DFT results

Task: estimate the r2SCAN+rVV10 result for Ta5SiSb2(411) in I4/mcm (remark: perhaps lowered by a distortion).
Answer: surface energy 1.94 J/m²

Q: What does DFT-r2SCAN give for InNb2O6(001) in P42/mnm?
A: The surface energy is 0.46 J/m².

Q: What does DFT-r2SCAN give for RuOs3(0001) in P63/mmc?
A: The surface energy is 3.07 J/m².

Q: What does DFT-r2SCAN give for the (103) surface of Ta2VRe2 in I4mm?
A: The surface energy is 3.55 J/m².

Q: What does DFT-r2SCAN give for the (0001) surface of Fe4CoAlSi4 in R3m?
A: The surface energy is 1.83 J/m².

Q: What does DFT-r2SCAN give for Ba3Si4H2(011) in C2/c?
A: The surface energy is 0.41 J/m².

Q: What does DFT-r2SCAN give for NaLiBeF4(001) in I-4?
A: The surface energy is 0.29 J/m².

Task: estimate the r2SCAN+rVV10 result for Ag3SnGe3SiP6(141) in Cm (remark: may be polar).
Answer: surface energy 1.05 J/m²

Task: estimate the DFT-r2SCAN result for HfAl2Si(001) in I4/mmm.
Answer: surface energy 1.45 J/m²

Q: What does r2SCAN+rVV10 give for NF3(10-11) in R3c?
A: The surface energy is 0.07 J/m².

Task: estimate the r2SCAN+rVV10 result for the (112) surface of Ba2SnSbO6 in I4/mmm.
Answer: surface energy 1.06 J/m²

Task: estimate the DFT-r2SCAN result for NbMo(110) in Pm-3m.
Answer: surface energy 2.76 J/m²

Q: What does DFT-r2SCAN give for Sc2NbB5(101) in Cmcm?
A: The surface energy is 2.81 J/m².

Task: estimate the DFT-r2SCAN result for ZnAl2SnSb4(102) in I-42m.
Answer: surface energy 0.61 J/m²

Q: What does DFT-r2SCAN give for LiCaPO4(11-22) in P63 (remark: perhaps lowered by a distortion)?
A: The surface energy is 0.93 J/m².

Q: What does r2SCAN+rVV10 give for In2ZrSe3(001) in P21/m?
A: The surface energy is 0.27 J/m².

Q: What does DFT-PBEsol give for Ti2NbGaH(111) in P4/mmm?
A: The surface energy is 2.06 J/m².

Q: What does DFT-r2SCAN give for AlGe2Si2As(10-12) in P3m1 (remark: may be polar)?
A: The surface energy is 1.24 J/m².

Task: estimate the DFT-r2SCAN result for Li4Nd3Ge4(011) in Immm.
Answer: surface energy 1.03 J/m²

Q: What does DFT-r2SCAN give for Al4SnSb2Se(102) in I-42m?
A: The surface energy is 0.63 J/m².

Task: estimate the DFT-r2SCAN result for Ta2WTc(331) in Fm-3m.
Answer: surface energy 3.40 J/m²

Q: What does r2SCAN+rVV10 give for K5InSe4(120) in Pmn21?
A: The surface energy is 0.28 J/m².

Q: What does DFT-r2SCAN give for OsBeGe(100) in Fdd2?
A: The surface energy is 2.16 J/m².

Q: What does DFT-r2SCAN give for YWN3(110) in C2/c?
A: The surface energy is 1.10 J/m².